Computed values

Compound	Space group	Case	Functional	Result
NbRh2Pt	P4/mmm, no. 123	neutral Pt vacancy (V_Pt), 32-atom cell, from the pure elements	PET-OMat-S (machine-learned potential)	formation energy 3.00 eV
selenium monosulfide	P2_12_12_1, no. 19	P at the S position (P_S) (site 2 of 2), 1 in 16	rVV10	net spin moment of the cell 1 μB; largest spin moment on one atom 0.225 μB